{"compound": "BaSrScBiO6", "space_group": "#146", "method": "r2SCAN", "remark": "doubtful: the cell and its end members may not have kept one structure", "ΔE_mix vs. R-3 Ba2ScBiO6 and R-3 Sr2ScBiO6 [meV atom⁻¹]": 12.40}